Simulation summary

Calculations on a phosphorus-on-carbon substitution (PC) (next to 2 Hf and 4 Ta) in HfTa3C4 (space group Pm-3m) (substitution level 1/16) with r2SCAN (remark: doubtful) yield an energy of substitution of 1.83 eV.
Calculations on the (010) W2GeSi3 surface (space group Amm2) (t_film = 9.1 Å) with PBEsol yield an average nearest-neighbor distance of 2.531 Å, an extent of the slab's atomic coordinates along the surface normal of 7.357 Å and a minimum distance between any two atoms of 2.492 Å.
Calculations on NaLiTaNbO6 (space group R3) with PBEsol (remark: doubtful) yield an electron effective mass m* of 1.06 mₑ.
Calculations on the (111) L12 Ni3Fe surface (space group Pm-3m) (t_film = 8.2 Å) with vdW-DF-C09 yield a density of states within about 0.2 eV of the Fermi energy of 0.868 states/eV per atom, a spin polarization near the Fermi level of -67.70 % and a largest local magnetic moment (spin contribution) of 2.902 μB.
Calculations on Pb4SnSe3Te2 (space group Cm) with HSE06 yield a computed max. energy gap near EF of 0.736 eV and a computed E_gap (HOMO-LUMO) of 0.736 eV.
Calculations on the (100) HfZrO4 surface (space group I-4m2) (t_film = 6.0 Å) with PBEsol yield a surface energy σ of 1.06 J m-2.
Calculations on a neutral titanium antisite on the hafnium site (TiHf) (4-fold site) in Hf2ZrTiO8 (space group I-4) (24-atom cell, μi = μi(pure element)) with PET-OMat-S (machine-learned potential) yield a defect formation energy of 1.67 eV.
With PBE, we obtain for a lead-on-bismuth substitution (PbBi) (site 2 of 2) in a sheet of Bi2InSbS2Te4 (substitution level 1/4) (remark: doubtful: the moment doesn't fit the electron count, so bands are partly filled on this k-mesh) a net μ_spin per cell of 0.868 μB and a largest local magnetic moment (spin contribution) of 0.053 μB.
With PBEsol, we obtain for a (010) film of TaWSi4 (about 8 Å thick ({001} on the underlying tetragonal axes), with Ge for the outermost Si) an average nearest-neighbor distance of 2.583 Å, a thickness between the outermost atoms of 6.690 Å and a distance from a substituted site to the nearest host atom in the film of 2.617 Å.
With LDA, we obtain for the (001) HfVGe surface (space group I4/mmm) (t_film = 14.4 Å) (remark: doubtful: it includes the strain energy of another functional's geometry) a surface energy σ of 1.99 J m-2.
With LDA, we obtain for a two-dimensional crystal of Bi2S3 (space group R-3m) (2L) a computed Eg^dir of 0.688 eV. In experiments on Bi2S3 (Pnma), the smallest direct gap is 1.7 eV (electrodeposited film).
Calculations on Hg substituting for Al (site 2 of 2) in ScInAl2S6 (space group R3) (12.5% Hg) with TPSS (remark: doubtful) yield a net μ_spin per cell of 0.056 μB and a largest local magnetic moment (spin contribution) of 0.005 μB.
With PBEsol, we obtain for the (100) surface of α-ZrSi (space group Pnma) (3.5 Å film) an average nearest-neighbor distance of 2.545 Å, an extent of the slab's atomic coordinates along the surface normal of 1.997 Å and a minimum distance between any two atoms of 2.454 Å.
Calculations on Fe2Ni (space group Immm) with PBEsol yield a magnetic moment of 1.91 μ_B/atom.
With PBE, we obtain for a film, in (110) orientation, of NiFe (film thickness ~9 Å, {100}-oriented with respect to the parent cubic axes, Cu in place of the outermost Fe) a density of states within about 0.2 eV of the Fermi energy of 0.846 states/eV per atom, a spin polarization near the Fermi level of -59.52 % and a largest local magnetic moment (spin contribution) of 2.756 μB.
With vdW-DF-cx, we obtain for the (010) surface of LaNiC2 (space group Amm2) (4.6 Å film) a density of states within about 0.2 eV of the Fermi energy of 0.755 states/eV per atom.